First-principles data

ωB97M-V//r2SCAN+rVV10 run on amorphous SiO2 with 4.1 OH/nm², Hf(NO3)4 adsorbed on a full inhibitor layer of (dimethylamino)trimethylsilane (bound by SiMe3(NMe2) + H* → SiC3H9* + C2H7N; 2.8 per nm²), lateral cell area: 1.45 nm² (remark: not checked against measurements; one patch of a glass that a learned potential made; the slab has a lower form) finished: ΔE_ads for the molecularly adsorbed state (negative = stable) = -0.79 eV